First-principles data

We ran DD-RSH-CAM + a hydrogenic model with r2SCAN's band mass on La on Ge's site in Ge4SeS3 [P-1] (an ordered alloy, on the 2i site with 3 S neighbours at a mean 2.44 Å) (remark: less sure for a partly filled d or f shell; this method missed its lab check) and found that its transition level above valence band (+1/0) is 1.54 eV and its transition level below conduction band (+1/0) is 0.03 eV. When a C atom (bonded to H, 2 C and Ru, and to Co of the surface) of intact adsorbed RuCp2 on clean Co(0001) surface (coverage 1.19 per nm²) is calculated with r2SCAN+rVV10 (remark: partly dissociated, with a bond stretched by over 18%; at best metastable, as a reacted form is lower), the bond length C-H is 1.10 Å, the shortest bond length C-C is 1.49 Å, the longest bond length C-C is 1.53 Å, the bond length C-Ru is 2.22 Å, the bond length C-Co (to the surface) is 2.21 Å and the height above the adsorbate-free surface's top heavy atom is 2.4 Å. We ran r2SCAN ΔSCF on an O atom (neighbours Ga at 1.84 Å (which has 4 O), Ga at 1.90 Å (5 O), In at 2.39 Å (5 O)) in amorphous In-Ga-Zn oxide (In:Ga:Zn = 1:2:1) (defect-free, quenched sample 6) (remark: not checked against measurements; a learned potential made the glass) and found that its core-level O 1s binding-energy shift (relative to its element's mean in the defect-free film) is -0.18 eV. When the (311) surface of MgAl2O4 [Fd-3m] (spinel structure, 14.6 Å slab, relaxed in the 1×1 cell, a cut that shares one atomic plane's atoms between the two sides, with O outermost on both sides, on one of the slab's two faces, for the O atom 0.28 Å below the outermost atom) is calculated with r2SCAN (remark: may depend on the slab's thickness), the outward displacement from the bulk site is -0.04 Å and the lateral displacement from the bulk site is 0.04 Å. We ran RPBE//rev-vdW-DF2 on a NH<sub>2</sub> adlayer on the Al/Cu-terminated (101) surface of θ-CuAl<sub>2</sub> (1.41 nm² cell) (remark: not checked against measurements; the surface itself rearranges) and found that its mean formation energy per adsorbate (2.8 per nm², against NH3(g) and H2(g)) is -0.47 eV, its mean formation energy per adsorbate (4.3 per nm², against NH3(g) and H2(g)) is -0.45 eV, its mean formation energy per adsorbate (5.7 per nm², against NH3(g) and H2(g)) is -0.39 eV, its mean formation energy per adsorbate (8.5 per nm², against NH3(g) and H2(g)) is -0.22 eV and its mean formation energy per adsorbate (9.9 per nm², against NH3(g) and H2(g)) is -0.17 eV. When magnesium at the coincidence-lattice interface of iridium (111) with the tantalum-terminated (0001) face of WC-type TaN (one solute atom per 1.02 nm², matched at 16:13 surface cells, rotated by 13.9°, TaN strained by 2.7% and 2.7%) is calculated with r2SCAN (remark: not checked against measurements; an idealized interface, with no sites tried inside the TaN), the segregation energy from a substitutional site in bulk Ir (negative if bound) (most stable site) is -0.19 eV. We ran r2SCAN on the N<sub>i</sub>-Sc<sub>Ga</sub> complex in wurtzite gallium nitride [P6<sub>3</sub>mc] (charge -1, C1 symmetry, local vibrational mode: the 3rd highest of 5) (remark: the structure may be metastable in r2SCAN; may lie within the host's longitudinal optical band) and found that its harmonic wavenumber is 768 cm-1, its harmonic wavenumber (¹⁵N in place of ¹⁴N at the defect's N) is 764 cm-1 and its harmonic wavenumber (¹⁵N in place of ¹⁴N at an N 1.45 Å from the defect's N) is 755 cm-1. When an ordered monolayer of the carboxylic acid C12H25NO2 (R-COOH → RCOO* + H*, R = 11-aminoundecyl, H* on a surface anion) on bare m-ZrO<sub>2</sub>(-111) surface (4.51 molecules per nm², 2 per cell) is calculated with rev-vdW-DF2 (remark: this kind of calculation missed its lab check; such tilts were far too large), the mean tilt of the tails from the surface normal is 42 degrees. We ran harmonic transition-state theory on RPBE//rev-vdW-DF2 on the reaction Sc(cyclo[CCHCHCHCH])Cp2* → ScCp2* + cyclo[CCHCHCHCH]* on Sc/Si-terminated ScSi(010) (axes c < a < b) (remark: an adsorbate's ring lies on the surface, and has nearly left its metal; the saddle has no imaginary mode on a rigid slab; the barrier may be too low, as DFT didn't follow the whole path) and found that its log10 of the forward rate constant in s⁻¹ (200 °C) is 5.8, its log10 of the forward rate constant in s⁻¹ (300 °C) is 7.1 and its log10 of the forward rate constant in s⁻¹ (400 °C) is 8.0. We ran rev-vdW-DF2 on an antiparallel MgBr<sub>2</sub>/SnSe<sub>2</sub> heterobilayer with AbC AcB stacking (MgBr<sub>2</sub> on top) (sites lettered from the bottom, anions in capitals, strained to a common lattice) (remark: not checked against measurements) and found that its valence band maximum relative to the vacuum above is -6.007 eV and its conduction band minimum relative to the vacuum above is -5.295 eV. When the Zn<sub>Ga</sub>-Li<sub>Zn</sub> complex in IGZO (InGaZnO<sub>4</sub>) [P2/m] (Ga and Zn ordered in rows, charge +1, spin 3/2, about C1 symmetry, nucleus: Ga with 5 O at 1.87 to 2.14 Å, 1.91 Å from the atom with the most spin) is calculated with HSE06, the net spin on the atom (in its Voronoi cell) is -0.011 electrons, the net s spin on the atom (in its PAW sphere) is -0.005 electrons and the net p spin on the atom (in its PAW sphere) is -0.010 electrons. When InAs [F-43m] (under a constant hydrostatic pressure of 4 GPa, in tension along [100], other stresses relaxed, stress and strain counted from the hydrostatic state) is calculated with r2SCAN (remark: past the first instability in r2SCAN), the volume change (at 22.5% tensile strain) is 6.6 %, the volume change (at 25% tensile strain) is 7.4 %, the volume change (at 27.5% tensile strain) is 7.9 %, the volume change (at 30% tensile strain) is 8.0 %, the volume change (at 32.5% tensile strain) is 7.8 % and the volume change (at 35% tensile strain) is 6.4 %. When Si substituting for C at the Si-core 30° basal Shockley partial dislocation in silicon carbide (SiC) [P6<sub>3</sub>mc] (4H polytype, Burgers vector 1/3⟨1-100⟩, line along ⟨11-20⟩, glide plane (0001), core structure: glide set, with its core atoms paired along the line, one defect per 12.3 Å of line) is calculated with r2SCAN (remark: not checked against measurements), the transition level above the bulk valence band (+1/0, in the bulk) is 0.07 eV. We ran PBEsol (partly with r2SCAN force constants) + T-matrix on Fe<sub>Hf</sub> in m-hafnium oxide (charge -1, 5 unpaired electrons) (remark: not checked against measurements; the defect's scattering is probably a little low; a charged defect's resonance can depend on the cell's size; leaves out scattering by the defect's spin or reorientation; the host's anharmonic force constants fit less well than usual) and found that its lowest resonant phonon-scattering frequency (sharp or broad, from the scattering phase shifts) is 7.9 THz. When a free-standing (110) film of 10 cation layers cut from rock salt (Fm-3m) AlN (2×2 cell, with 2 HF taken up on each face per 46 Å² cell) is calculated with one-shot HSE06 on r2SCAN+rVV10 orbitals and geometries (remark: not checked against measurements; sensitive to the arrangement of H; the k-mesh can miss a band edge), the electron affinity (from the bulk band edge, mean of both faces) is -0.17 eV. We ran r2SCAN on an In atom (with a share of the trapped electrons; neighbours O at 2.17, 2.31 and 2.47 Å; nearest metal Ga at 2.87 Å; 1.45 Å from the defect) at an O vacancy with one H 2.0 Å away (charge -1; as H on metal; the missing O was bonded to 1 In and 2 Ga; the metals nearest to the vacant site are In at 1.5 Å, Ga at 2.0 Å, Ga at 2.6 Å, Zn at 3.3 Å and Ga at 3.4 Å) in amorphous In-Ga-Zn-O (In:Ga:Zn = 2:3:1) (remark: not checked against measurements; a learned potential made the glass; it may ionize in a larger cell; metals trap two of the electrons, and in HSE06 such forms are almost never as stable as charge +1; without the cell's charged background, about 0.2 eV higher per unit of positive charge; with the core hole its sign may differ) and found that its initial-state In 1s binding-energy shift (relative to its element's mean in the defect-free film) is 0.04 eV and its initial-state In 1s binding-energy shift (relative to the same atom without the defect) is 0.01 eV. When Zr<sub>Mo</sub> in molybdenum disilicide (MoSi<sub>2</sub>) [I4/mmm] is calculated with optB86b-vdW on r2SCAN geometries (remark: not checked against measurements; may not be converged with the cell's size), the solution energy (against bulk Zr and bulk Mo) is 0.95 eV. We ran r2SCAN+rVV10 on a single Zr atom adsorbed at a close-packed step of Pt(100) (remark: the adatom is metastable, as it's lower once it enters or rearranges the surface; the program warned about an electronic state) and found that its energy at the step's foot relative to the terrace is -0.503 eV. When gaseous Sn(OH)2 (name: dihydroxotin) is calculated with binary-encounter-Bethe (BEB) theory on G0W0 levels//ωB97X-D3(BJ) (remark: not checked against measurements), the electron-impact ionization rate coefficient (Maxwellian electrons, kT = 2 eV) is 2.2e-16 m³/s, the electron-impact ionization rate coefficient (Maxwellian electrons, kT = 3 eV) is 1.8e-15 m³/s, the electron-impact ionization rate coefficient (Maxwellian electrons, kT = 5 eV) is 1.2e-14 m³/s and the electron-impact ionization rate coefficient (Maxwellian electrons, kT = 10 eV) is 5.8e-14 m³/s. We ran ωB97M-V//ωB97X-D3(BJ) on the gas-phase reaction MoCp2 + SiH3NHSiH3 → MoH(N(SiH3)2)Cp2 (second reactant: a molecular model of an imide bridge; surface modeled: silicon nitride) (remark: not checked against measurements) and found that its activation enthalpy at 298 K (from separated reactants, triplet path) is 132.1 kJ/mol. When the reaction SiH2I2* → SiHI2* + H* on Co/Si-terminated CoSi(100) precovered with 2.6 acac per nm² (1.56 nm² cell, acac: acetylacetonate) is calculated with r2SCAN+rVV10//rev-vdW-DF2 (remark: the same calculation in rev-vdW-DF2 missed its lab check on clean surfaces' barriers; the slab's lower magnetic state isn't used; the clean surface's cell may differ in width; the clean surface's value is doubtful), the energy of the transition state less that on the clean surface, both relative to the gas is 1.00 eV. We ran HSE06-D3(BJ)//r2SCAN+rVV10 on the etch step (*Ge)SiF3 + HCl(g) → *GeH + SiClF3(g) (HCl breaking the last Si-Ge back bond) on (111)-oriented germanium in which every top surface atom carries one H atom (1.25 nm² cell) (remark: its k-points omit Γ, so the gap may be too wide) and found that its lowest unoccupied level of the slab (after the step, with any gaseous product gone, relative to vacuum) is -3.05 eV. We ran r2SCAN on an O atom (bonded to 2 In, 1 Ga and 1 Zn; 3.90 Å from the defect) at an O vacancy holding two H (charge +2; as one H on metal and a hydroxyl; the missing O was bonded to 2 In and 1 Zn; nearest metals In at 1.8 Å, Zn at 2.5 Å, Zn at 2.7 Å, In at 2.8 Å and Zn at 3.2 Å) in amorphous In-Ga-Zn oxide (In:Ga:Zn = 2:1:2) (remark: not checked against measurements; a learned potential made the glass; the structure isn't a minimum in HSE06; includes a lasting rearrangement of the glass; without the cell's charged background, about 0.2 eV higher per unit of positive charge; with the core hole its sign may differ) and found that its initial-state O 1s binding-energy shift (relative to its element's mean in the defect-free film) is 0.25 eV and its initial-state O 1s binding-energy shift (relative to the same atom without the defect) is -0.24 eV. We ran RPBE//r2SCAN+rVV10 on the reaction Ga* + 3 F* + NMe3(g) → Ga vacancy + GaF3(NMe3)(g) at a top Ga atom (originally bonded to 5 F) on fivefold site of GaF<sub>3</sub>(01-12) (2.01 nm² cell) (remark: not checked against measurements) and found that its overall reaction energy per atom removed is 0.93 eV. We ran r2SCAN+rVV10 on antiparallel (AP) GaSe-type InS on SnSe<sub>2</sub>, stacked AbC AccA from bottom to top (sites lettered from the bottom, anions in capitals, strained to a common lattice) (remark: not checked against measurements) and found that its valence band maximum relative to the vacuum above (at 0.25 of the way from Γ to M) is -6.393 eV, its share of the valence band maximum on layer 1 from the bottom is 100 %, its share of the valence band maximum on layer 2 from the bottom is 0.00 %, its conduction band minimum relative to the vacuum above (at M) is -5.267 eV, its share of the conduction band minimum on layer 1 from the bottom is 97 % and its share of the conduction band minimum on layer 2 from the bottom is 3 %. We ran transition-state theory on r2SCAN+rVV10 on the isolated Mo adatom on Re(0001) at an A step (square microfacet) (remark: this method missed its lab check on barriers) and found that its rate per path of hopping on the terrace (25 °C) is 31000 s⁻¹, its rate per path of hopping on the terrace (100 °C) is 1.3e+06 s⁻¹, its rate per path of hopping on the terrace (250 °C) is 8.6e+07 s⁻¹ and its rate per path of hopping on the terrace (400 °C) is 8.9e+08 s⁻¹. We ran r2SCAN on one nitrogen atom introduced into the amorphous Ru<sub>70</sub>Ta<sub>30</sub> structure (in one cell, at the highest saddle of the easiest endless path, with nearby atoms Ru 1.97, Ru 2.00, Ru 2.01, Ru 2.09, Ta 2.13, Ta 2.59 Å away) (remark: a learned potential made the glass) and found that its Bader charge of N is -1.21 e, its rough partial volume of N is 6.5 Å³ and its largest displacement of a host atom (one of Ta) is 0.32 Å. We ran r2SCAN+rVV10 on a surface O atom (bonded to 3 Mo, and to Hf of the adsorbate; 0.1 Å above the adsorbate-free surface's top heavy atom; one of 2 alike) beside intact adsorbed Hf(NEtMe)4 on Mo(110)-(2×1) with 0.5 ML of O in threefold hollow sites (coverage 0.55 per nm²) (remark: at best metastable, as a reacted form is lower) and found that its shortest bond length O-Mo is 2.06 Å, its longest bond length O-Mo is 2.12 Å and its bond length O-Hf (to the adsorbate) is 2.22 Å. We ran harmonic transition-state theory on r2SCAN+rVV10//rev-vdW-DF2 on the reaction ScCp2Cl* → ScCpCl* + (Cp)* on Al/Sc-terminated Al3Sc(111) precovered with 2.5 (Cp) per nm² (2.03 nm² cell) (remark: the same calculation in rev-vdW-DF2 missed its lab check on clean surfaces' barriers; an adsorbed state may be short-lived; the path may rise further; a lower path may have been missed; only an estimate, as no saddle converged; may be too fast, as any rise to the separated fragments isn't counted; DFT didn't follow the whole path) and found that its log10 of the forward rate constant in s⁻¹ (200 °C) is -1.4, its log10 of the forward rate constant in s⁻¹ (300 °C) is 1.1 and its log10 of the forward rate constant in s⁻¹ (400 °C) is 2.9. We ran binary-encounter-Bethe (BEB) theory on G0W0 levels//ωB97X-D3(BJ) on gaseous MnS2 (name: manganese disulfide) (remark: not checked against measurements; spin-contaminated) and found that its peak total electron-impact ionization cross section is 11.5 Å² and its electron energy at the peak of the ionization cross section is 64 eV. We ran harmonic transition-state theory on rev-vdW-DF2 on Al(C<sub>2</sub>H<sub>5</sub>)<sub>3</sub>* ⟶ Al(C<sub>2</sub>H<sub>5</sub>)<sub>2</sub>* + C<sub>2</sub>H<sub>5</sub>* on Al/Co-terminated CoAl(110) with a CH<sub>2</sub>CHCH<sub>2</sub> areal density of 2.2 per nm² (0.91 nm² cell) (remark: this method missed its lab check on clean surfaces' barriers; an adsorbed state may be short-lived; no saddle, as the path falls straight to the products; may be too fast, as any rise to the separated fragments isn't counted) and found that its log10 of the forward rate constant in s⁻¹ (200 °C) is 9.8, its log10 of the forward rate constant in s⁻¹ (300 °C) is 10.0 and its log10 of the forward rate constant in s⁻¹ (400 °C) is 10.2. We ran r2SCAN+rVV10 on wurtzite AlN co-doped with Zn (16.7% of cation sites) and Ge (16.7% of cation sites) (stress-free, one quasi-random Al32Zn8Ge8N48 cell, uniform polarization reversal through the layered hexagonal structure) and found that its volume per cation site (at the transition state) is 20.33 Å³, its c/a ratio (at the transition state) is 1.304 and its computed band gap (at the transition state) is 1.53 eV.